Simulation summary

EtCpH/Ru(10-15), EtCpH: 1-ethylcyclopentadiene
functional: detailed balance with unit sticking on rev-vdW-DF2
remark: this method missed its lab check on binding energies
log10 of the desorption rate constant in s⁻¹ at 200 °C: -13.5
log10 of the desorption rate constant in s⁻¹ at 300 °C: -7.9
log10 of the desorption rate constant in s⁻¹ at 400 °C: -4.0

SiCl2 adsorbed on Si-terminated ZrSi2(021) (axes c < a < b)
functional: detailed balance with unit sticking on rev-vdW-DF2
remark: this method missed its lab check on binding energies
log10 of the desorption rate constant in s⁻¹ at 200 °C: -7.0
log10 of the desorption rate constant in s⁻¹ at 300 °C: -2.9
log10 of the desorption rate constant in s⁻¹ at 400 °C: 0.0

atomic Cl adsorbed on Ni/Si-terminated NiSi(010) (axes b < a < c)
functional: detailed balance with unit sticking on rev-vdW-DF2
remark: this method missed its lab check on binding energies
log10 of the desorption rate constant in s⁻¹ at 200 °C: -23.9
log10 of the desorption rate constant in s⁻¹ at 300 °C: -17.3
log10 of the desorption rate constant in s⁻¹ at 400 °C: -12.7

PH3 adsorbed on Ru/Si-terminated CsCl-type RuSi(110)
functional: detailed balance with unit sticking on RPBE//rev-vdW-DF2
remark: the same calculation in rev-vdW-DF2 missed its lab check on binding energies; some starts fell apart, so it may be short-lived
log10 of the desorption rate constant in s⁻¹ at 200 °C: 6.9
log10 of the desorption rate constant in s⁻¹ at 300 °C: 8.3
log10 of the desorption rate constant in s⁻¹ at 400 °C: 9.3

adsorbed AlF on W(110)
functional: detailed balance with unit sticking on optB88-vdW//rev-vdW-DF2
remark: the same calculation in rev-vdW-DF2 missed its lab check on binding energies
log10 of the desorption rate constant in s⁻¹ at 200 °C: -11.1
log10 of the desorption rate constant in s⁻¹ at 300 °C: -6.4
log10 of the desorption rate constant in s⁻¹ at 400 °C: -3.2

SiF3CH3 adsorbed on Si-terminated C54-TiSi2(111)
functional: detailed balance with unit sticking on r2SCAN+rVV10//rev-vdW-DF2
remark: the same calculation in rev-vdW-DF2 missed its lab check on binding energies
log10 of the desorption rate constant in s⁻¹ at 200 °C: 12.8
log10 of the desorption rate constant in s⁻¹ at 300 °C: 13.2
log10 of the desorption rate constant in s⁻¹ at 400 °C: 13.4

WI4 adspecies on the Si termination of tetragonal WSi2(112)
functional: detailed balance with unit sticking on RPBE//rev-vdW-DF2
remark: the same calculation in rev-vdW-DF2 missed its lab check on binding energies; the surface itself rearranges; some starts fell apart, so it may be short-lived
log10 of the desorption rate constant in s⁻¹ at 200 °C: -1.6
log10 of the desorption rate constant in s⁻¹ at 300 °C: 1.8
log10 of the desorption rate constant in s⁻¹ at 400 °C: 4.2

adsorbed HCN on Ir(211)
functional: detailed balance with unit sticking on rev-vdW-DF2
remark: this method missed its lab check on binding energies
log10 of the desorption rate constant in s⁻¹ at 200 °C: -4.5
log10 of the desorption rate constant in s⁻¹ at 300 °C: -0.9
log10 of the desorption rate constant in s⁻¹ at 400 °C: 1.6

TiBr3 adsorbed on the (110) facet of Al3Ti with Al as the terminating layer
functional: detailed balance with unit sticking on RPBE//rev-vdW-DF2
remark: the same calculation in rev-vdW-DF2 missed its lab check on binding energies; the program warned about an electronic state
log10 of the desorption rate constant in s⁻¹ at 200 °C: 1.4
log10 of the desorption rate constant in s⁻¹ at 300 °C: 4.2
log10 of the desorption rate constant in s⁻¹ at 400 °C: 6.1

TiF3 adsorbed at the Al-terminated γ-TiAl(110) surface
functional: detailed balance with unit sticking on RPBE//rev-vdW-DF2
remark: the same calculation in rev-vdW-DF2 missed its lab check on binding energies; may include the slab's own magnetism
log10 of the desorption rate constant in s⁻¹ at 200 °C: -0.5
log10 of the desorption rate constant in s⁻¹ at 300 °C: 2.7
log10 of the desorption rate constant in s⁻¹ at 400 °C: 5.0

SiHCl3 on the Si-terminated IrSi(011) surface (axes b < a < c)
functional: detailed balance with unit sticking on r2SCAN+rVV10//rev-vdW-DF2
remark: the same calculation in rev-vdW-DF2 missed its lab check on binding energies
log10 of the desorption rate constant in s⁻¹ at 200 °C: 10.6
log10 of the desorption rate constant in s⁻¹ at 300 °C: 11.4
log10 of the desorption rate constant in s⁻¹ at 400 °C: 12.0

atomic chlorine adsorbed on Si-terminated Mo5Si3(110)
functional: detailed balance with unit sticking on RPBE//rev-vdW-DF2
remark: the same calculation in rev-vdW-DF2 missed its lab check on binding energies
log10 of the desorption rate constant in s⁻¹ at 200 °C: -20.7
log10 of the desorption rate constant in s⁻¹ at 300 °C: -14.6
log10 of the desorption rate constant in s⁻¹ at 400 °C: -10.3

Rh(MeCp)(chd) adsorbed on Rh(211), chd: 1,3-cyclohexadiene
functional: detailed balance with unit sticking on r2SCAN+rVV10//rev-vdW-DF2
remark: the same calculation in rev-vdW-DF2 missed its lab check on binding energies; the slab's lower magnetic state isn't used
log10 of the desorption rate constant in s⁻¹ at 200 °C: -20.9
log10 of the desorption rate constant in s⁻¹ at 300 °C: -14.0
log10 of the desorption rate constant in s⁻¹ at 400 °C: -9.1

Ni(EtCp)2 adsorbed on Al/Ni-terminated NiAl(110)
functional: detailed balance with unit sticking on r2SCAN+rVV10//rev-vdW-DF2
remark: the same calculation in rev-vdW-DF2 missed its lab check on binding energies
log10 of the desorption rate constant in s⁻¹ at 200 °C: 8.7
log10 of the desorption rate constant in s⁻¹ at 300 °C: 10.4
log10 of the desorption rate constant in s⁻¹ at 400 °C: 11.6

CH2CHCCH adsorbed on the (110) facet of Al3Ta with Al as the terminating layer
functional: detailed balance with unit sticking on RPBE//rev-vdW-DF2
remark: the same calculation in rev-vdW-DF2 missed its lab check on binding energies
log10 of the desorption rate constant in s⁻¹ at 200 °C: 7.1
log10 of the desorption rate constant in s⁻¹ at 300 °C: 9.3
log10 of the desorption rate constant in s⁻¹ at 400 °C: 10.8

adsorbed CH3C(CH2)CH3 on Cu(111)
functional: detailed balance with unit sticking on optB88-vdW//rev-vdW-DF2
remark: the same calculation in rev-vdW-DF2 missed its lab check on binding energies
log10 of the desorption rate constant in s⁻¹ at 200 °C: 10.0
log10 of the desorption rate constant in s⁻¹ at 300 °C: 10.9
log10 of the desorption rate constant in s⁻¹ at 400 °C: 11.6

Ni(tmeda)Cl2 adsorbed on Ni-terminated δ-Ni2Si(100) (axes b < a < c), tmeda: tetramethylethylenediamine
functional: detailed balance with unit sticking on optB88-vdW//rev-vdW-DF2
remark: the same calculation in rev-vdW-DF2 missed its lab check on binding energies
log10 of the desorption rate constant in s⁻¹ at 200 °C: -10.1
log10 of the desorption rate constant in s⁻¹ at 300 °C: -5.3
log10 of the desorption rate constant in s⁻¹ at 400 °C: -1.9

AlH2F adsorbed on Al-terminated RuAl(100)
functional: detailed balance with unit sticking on RPBE//rev-vdW-DF2
remark: the same calculation in rev-vdW-DF2 missed its lab check on binding energies
log10 of the desorption rate constant in s⁻¹ at 200 °C: -1.9
log10 of the desorption rate constant in s⁻¹ at 300 °C: 1.5
log10 of the desorption rate constant in s⁻¹ at 400 °C: 3.8

RhCp(CO)2 adsorbed on Si-terminated MnP-type RhSi(011) (axes b < a < c)
functional: detailed balance with unit sticking on rev-vdW-DF2
remark: this method missed its lab check on binding energies; some starts fell apart, so it may be short-lived
log10 of the desorption rate constant in s⁻¹ at 200 °C: -2.0
log10 of the desorption rate constant in s⁻¹ at 300 °C: 1.5
log10 of the desorption rate constant in s⁻¹ at 400 °C: 3.9

Co/Si-terminated CoSi2(110) with adsorbed C2H6
functional: detailed balance with unit sticking on optB88-vdW//rev-vdW-DF2
remark: the same calculation in rev-vdW-DF2 missed its lab check on binding energies
log10 of the desorption rate constant in s⁻¹ at 200 °C: 11.1
log10 of the desorption rate constant in s⁻¹ at 300 °C: 11.5
log10 of the desorption rate constant in s⁻¹ at 400 °C: 11.8

N/Ti-terminated TiN(100) with adsorbed HI
functional: detailed balance with unit sticking on rev-vdW-DF2
remark: this method missed its lab check on binding energies
log10 of the desorption rate constant in s⁻¹ at 200 °C: 11.2
log10 of the desorption rate constant in s⁻¹ at 300 °C: 11.7
log10 of the desorption rate constant in s⁻¹ at 400 °C: 12.1

surface-bound cyclohexa-1,3-diene on the (321) facet of Mo, chd: 1,3-cyclohexadiene
functional: detailed balance with unit sticking on r2SCAN+rVV10//rev-vdW-DF2
remark: the same calculation in rev-vdW-DF2 missed its lab check on binding energies
log10 of the desorption rate constant in s⁻¹ at 200 °C: -17.8
log10 of the desorption rate constant in s⁻¹ at 300 °C: -11.6
log10 of the desorption rate constant in s⁻¹ at 400 °C: -7.3

CH3CH2CH3/MoSi2(10-11) (hexagonal phase, Si termination)
functional: detailed balance with unit sticking on r2SCAN+rVV10//rev-vdW-DF2
remark: the same calculation in rev-vdW-DF2 missed its lab check on binding energies
log10 of the desorption rate constant in s⁻¹ at 200 °C: 11.9
log10 of the desorption rate constant in s⁻¹ at 300 °C: 12.4
log10 of the desorption rate constant in s⁻¹ at 400 °C: 12.6

CH2CNH adsorbed on the (111) facet of NiSi2 with Si as the terminating layer
functional: detailed balance with unit sticking on rev-vdW-DF2
remark: this method missed its lab check on binding energies
log10 of the desorption rate constant in s⁻¹ at 200 °C: -2.1
log10 of the desorption rate constant in s⁻¹ at 300 °C: 1.5
log10 of the desorption rate constant in s⁻¹ at 400 °C: 4.0

surface ring cyclo[CH(SiI3)CHCHCHCH] on Si-terminated PtSi(011) (in the setting with b < a < c)
functional: detailed balance with unit sticking on r2SCAN+rVV10//rev-vdW-DF2
remark: the same calculation in rev-vdW-DF2 missed its lab check on binding energies
log10 of the desorption rate constant in s⁻¹ at 200 °C: -8.3
log10 of the desorption rate constant in s⁻¹ at 300 °C: -3.4
log10 of the desorption rate constant in s⁻¹ at 400 °C: 0.0

Al/Sc-terminated Al3Sc(111) with adsorbed AlH2I
functional: detailed balance with unit sticking on r2SCAN+rVV10//rev-vdW-DF2
remark: the same calculation in rev-vdW-DF2 missed its lab check on binding energies; some starts fell apart, so it may be short-lived
log10 of the desorption rate constant in s⁻¹ at 200 °C: -4.6
log10 of the desorption rate constant in s⁻¹ at 300 °C: -1.0
log10 of the desorption rate constant in s⁻¹ at 400 °C: 1.6

AlCpCl2 adsorbed on Al/Co-terminated CoAl(110)
functional: detailed balance with unit sticking on r2SCAN+rVV10//rev-vdW-DF2
remark: the same calculation in rev-vdW-DF2 missed its lab check on binding energies; the slab's lower magnetic state isn't used
log10 of the desorption rate constant in s⁻¹ at 200 °C: -19.5
log10 of the desorption rate constant in s⁻¹ at 300 °C: -12.8
log10 of the desorption rate constant in s⁻¹ at 400 °C: -8.1

CH3CHCH2 adsorbed on the (10-12) facet of NbSi2 with Si as the terminating layer
functional: detailed balance with unit sticking on r2SCAN+rVV10//rev-vdW-DF2
remark: the same calculation in rev-vdW-DF2 missed its lab check on binding energies
log10 of the desorption rate constant in s⁻¹ at 200 °C: 4.9
log10 of the desorption rate constant in s⁻¹ at 300 °C: 7.2
log10 of the desorption rate constant in s⁻¹ at 400 °C: 8.7

adsorbed NO on Ni(111)
functional: detailed balance with unit sticking on r2SCAN+rVV10//rev-vdW-DF2
remark: the same calculation in rev-vdW-DF2 missed its lab check on binding energies
log10 of the desorption rate constant in s⁻¹ at 200 °C: -9.8
log10 of the desorption rate constant in s⁻¹ at 300 °C: -5.2
log10 of the desorption rate constant in s⁻¹ at 400 °C: -2.0

TaCp(CO)4 adsorbed on Si-terminated TaSi2(10-12)
functional: detailed balance with unit sticking on rev-vdW-DF2
remark: this method missed its lab check on binding energies; the surface itself rearranges
log10 of the desorption rate constant in s⁻¹ at 200 °C: 7.5
log10 of the desorption rate constant in s⁻¹ at 300 °C: 9.6
log10 of the desorption rate constant in s⁻¹ at 400 °C: 11.1

Al/Rh-terminated RhAl(110) with adsorbed CH3NCH2
functional: detailed balance with unit sticking on rev-vdW-DF2
remark: this method missed its lab check on binding energies
log10 of the desorption rate constant in s⁻¹ at 200 °C: 4.5
log10 of the desorption rate constant in s⁻¹ at 300 °C: 6.8
log10 of the desorption rate constant in s⁻¹ at 400 °C: 8.4

Al(C2H5)2Cl adsorbed on Al-terminated theta-CuAl2(001)
functional: detailed balance with unit sticking on optB88-vdW//rev-vdW-DF2
remark: the same calculation in rev-vdW-DF2 missed its lab check on binding energies
log10 of the desorption rate constant in s⁻¹ at 200 °C: 1.3
log10 of the desorption rate constant in s⁻¹ at 300 °C: 4.0
log10 of the desorption rate constant in s⁻¹ at 400 °C: 6.0